Compound & Space group & System & Method & Result \\
\hline
TiNbN2 & P4/mmm & - & LDA & computed bandgap 0.00 eV \\
cubic diamond (C) & - & neutral C self-interstitial (C(i)), relative to the pure elements, supercell of 32 atoms & PET-OMat-S+D3(BJ) (machine-learned potential) & E_f 10.00 eV \\